First-principles data

formula & system & method & remark & result \\
\hline
IrF on the Al-precovered (15.6 atoms nm⁻²), Al/Ir-terminated IrAl(110) surface & surface cell area 1.02 nm² & optB88-vdW//rev-vdW-DF2 & the same calculation in rev-vdW-DF2 missed its lab check on clean surfaces & formation energy (against Ir(s), HF(g) and H2(g)) -1.03 eV; change in adsorption energy from the clean surface (positive if weaker) -1.73 eV \\
O interstitial at the a-SiO2/a-InGaZnO4 interface, structural model 2 & located 1.1 Å inside the amorphous SiO2 layer from interface 2, coordinated by 1 In + 1 O at charge +1 and by 3 In at charge -2, Fermi level set to the amorphous InGaZnO4 VBM, chemical potential from the O2 molecule & DFT (r2SCAN) & one site in one model; the defect moves or rebonds away from this site; not checked against measurements & formation energy (charge 0) 1.26 eV \\
NH2 on Br/Mo(321) at an Br precoverage of 6.3 atoms/nm² & surface cell area 1.11 nm² & rev-vdW-DF2 & this method missed its lab check on clean surfaces & formation energy (against NH3(g) and H2(g)) -1.18 eV; change in adsorption energy from the clean surface (positive if weaker) 0.54 eV \\
SiHI2* on TaSi2(10-12) (Si-terminated) with 9.2 Cl per nm² pre-adsorbed & surface cell area 1.53 nm² & rev-vdW-DF2 & this method missed its lab check on clean surfaces; the surface itself rearranges; the layer rearranges into a higher form than its reference, and a lower one may exist; the layer has a lower arrangement that the search missed; may include a further rebuilding of the surface; the layer is metastable & formation energy (against HI(g), SiH4(g) and H2(g)) -0.89 eV \\
ZrI adsorbed on Al-terminated D023-ZrAl3(110) & - & optB88-vdW//rev-vdW-DF2 & the same calculation in rev-vdW-DF2 missed its lab check & formation energy (against Zr(s), HI(g) and H2(g)) -2.13 eV \\
CH2C(O)CHCCCH on Rh(100) & - & optB88-vdW//rev-vdW-DF2 & the same calculation in rev-vdW-DF2 missed its lab check & formation energy (against CH4(g), H2O(g) and H2(g)) 5.91 eV \\
vacant oxygen site near the boundary between amorphous SiO2 and the (010) face of β-phase Ga2O3 & 1.5 Å into the amorphous SiO2 from interface 1, at a site bonded to 2 Si, Fermi level at the VBM of β-Ga2O3, against O2 molecules & hybrid DFT (HSE06) & one site in one model; includes a wider rearrangement of the stack; not checked against measurements & formation energy (charge +2) 1.45 eV; formation energy (charge +1) 4.41 eV \\
near-interfacial V_O in an amorphous La2O3/SiO2 bilayer, both layers amorphous & a-La2O3, 2.9 Å from interface 2, 4-La-bonded site, E_F at a-La2O3 VBM, chemical potential from the O2 molecule & DFT (r2SCAN) & one site in one model; includes a wider rearrangement of the stack; not converged with the cell's size; a lower structure may be missing; not checked against measurements & formation energy (charge +2) -0.45 eV \\
CHCHCCHCH surface species on a NiAl(100) slab with aluminum termination & - & rev-vdW-DF2 & this method missed its lab check & formation energy (against CH4(g) and H2(g)) 3.69 eV \\
O_i defect in amorphous In-Ga oxide, cation ratio In:Ga = 1:1 & at a site where it rests at charge 0 as a peroxide ion, with O bonded to In at 2.17 Å, In at 2.19 Å, and O bonded to Ga at 1.96 Å, Ga at 2.20 Å, In at 2.29 Å, Fermi level at the conduction band minimum, against ½O2 & HSE06 (relaxed in HSE06) & a learned potential made the glass; not checked against measurements, and a related check on crystals missed; one site in one model; includes a lasting rearrangement of the glass & formation energy (charge -1) 0.59 eV; formation energy (charge -2) -0.95 eV \\
atomic H adsorbed on Al/Co-terminated CoAl(110) precovered with 14.3 Al per nm² & 0.91 nm² cell & rev-vdW-DF2 & this method missed its lab check on clean surfaces & formation energy (against H2(g)) -0.45 eV; change in adsorption energy from the clean surface (positive if weaker) 0.29 eV \\
Hf(cyclo[CCHCHCHCH])Cp adsorbed on Si-terminated HfSi(210) (axes b < c < a) & - & r2SCAN+rVV10//rev-vdW-DF2 & the same calculation in rev-vdW-DF2 missed its lab check & formation energy (against Hf(s), CH4(g) and H2(g)) 9.98 eV \\
interstitial O near the interface of Al2O3 on cation-terminated In0.5Ga0.5As(001) & 6.0 Å into the In0.5Ga0.5As from interface 2, the lower cation-terminated (001) face of In0.5Ga0.5As against Al2O3, bonded to 1 As + 1 Ga + 1 In at charge +2, bonded to 2 Ga + 2 In at charge -2, Fermi level at the VBM of In0.5Ga0.5As, against O2 molecules & hybrid DFT (HSE06) & one site in one model; not checked against measurements & formation energy (charge 0) -1.09 eV \\
an interstitial O2 molecule in amorphous In-Ga-Zn oxide (In:Ga:Zn = 5:1:3) & at a site beside a void where it rests at charge 0 as a triplet O2 molecule, with O bonded to Zn at 2.18 Å, Zn at 2.28 Å, and O bonded to In at 2.60 Å, Fermi level at the conduction band minimum, against O2 gas & HSE06 (relaxed in HSE06) & a learned potential made the glass; not checked against measurements, and a related check on crystals missed; without dispersion; one site in one model & formation energy (charge -1) 0.44 eV; formation energy (charge -2) 0.13 eV \\
La on Hf's site near the interface of monoclinic HfO2(001) on amorphous SiO2 & 0.9 Å into the monoclinic HfO2 from interface 2, at a site bonded to 7 O, Fermi level at the VBM of monoclinic HfO2, against double hcp La and hcp Hf & HISS & one site in one model; a hybrid's energy for a metal is a doubtful reference; not checked against measurements & formation energy (charge +1) 0.83 eV; formation energy (charge 0) 2.84 eV; formation energy (charge -1) 4.88 eV \\
C interstitial defect in the vicinity of the nitrided SiO2/4H-SiC{0001} polar-face interface & 5.5 Å into the amorphous SiO2 from interface 1, the Si face, (0001), of 4H-SiC against nitrided SiO2, bonded to 1 O + 1 Si at charge +2, bonded to 1 O + 2 Si at charge -1, Fermi level at the VBM of 4H-SiC, against graphite & hybrid DFT (HSE06) & one site in one model; includes a wider rearrangement of the stack; the defect moves or rebonds away from this site; not checked against measurements & formation energy (charge -1) 7.15 eV \\
oxygen interstitial in low-density a-InGaZnO4 with a density of 5.53 g cm⁻³ & site whose q = 0 optimized structure is a peroxide, cation distances 1.96 Å (Zn) and 2.13 Å (In) for one O, 2.18, 2.24 and 2.33 Å (all In) for the other, n-type limit with E_F at the CBM, ½O2 reservoir & hybrid DFT (HSE06) & a learned potential made the glass; not checked against measurements, and a related check on crystals missed; a single hole may be bound too weakly; one site in one model; includes a lasting rearrangement of the glass & formation energy (charge -1) 0.06 eV \\
CNH2 surface species on a Ni2Al3(10-11) slab with aluminum termination & - & rev-vdW-DF2 & this method missed its lab check & formation energy (against CH4(g), NH3(g) and H2(g)) 0.99 eV \\
O_i defect in amorphous In-Zn oxide, cation ratio In:Zn = 1:3 & at a site where it rests at charge 0 as a peroxide ion, with O bonded to Zn at 1.94 Å, Zn at 2.09 Å, In at 2.42 Å, and O bonded to Zn at 2.01 Å, In at 2.16 Å, Zn at 2.50 Å, Fermi level at the conduction band minimum, against ½O2 & DFT (r2SCAN) & a learned potential made the glass; not checked against measurements, and a related check on crystals missed; one site in one model & formation energy (charge -2) 0.14 eV \\
O adatom on Ir(211) already carrying 7.3 CO species/nm² & surface cell area 1.09 nm² & RPBE//rev-vdW-DF2 & the same calculation in rev-vdW-DF2 missed its lab check on clean surfaces; the layer rearranges into a higher form than its reference, and a lower one may exist; the layer has a lower arrangement that the search missed & formation energy (against H2O(g) and H2(g)) 0.67 eV; change in adsorption energy from the clean surface (positive if weaker) 0.60 eV \\
N on O's site near the interface of amorphous Al2O3 on amorphous InGaZnO4 & 1.8 Å into the amorphous InGaZnO4 from interface 2, at a site bonded to 2 In + 2 Zn, Fermi level at the VBM of amorphous InGaZnO4, against N2 molecules and O2 molecules & hybrid DFT (HSE06) & one site in one model; not checked against measurements & formation energy (charge +1) 3.30 eV; formation energy (charge 0) 4.90 eV; formation energy (charge -1) 6.51 eV \\
Ga substituting for Si near the SiO2/GaN interfaces on both polar faces & 5.9 Å into the amorphous SiO2 from interface 1, the Ga face, (0001), of GaN against SiO2, at a site bonded to 4 O, Fermi level at the VBM of GaN, against α-Ga and Si & HISS & one site in one model; a hybrid's energy for a metal is a doubtful reference; not checked against measurements & formation energy (charge 0) 6.30 eV; formation energy (charge -1) 6.87 eV \\
an O vacancy in amorphous In-Sn-Zn oxide (In:Sn:Zn = 4:1:1) & mean over sites, Fermi level at the conduction band minimum, against ½O2 & DFT (r2SCAN) & a learned potential made the glass; not checked against measurements & formation energy (charge +2) 1.78 eV \\
CH2CH on η2-CuAl(001), Al/Cu termination, axes chosen so that b < c < a & - & optB88-vdW//rev-vdW-DF2 & the same calculation in rev-vdW-DF2 missed its lab check & formation energy (against CH4(g) and H2(g)) 1.84 eV \\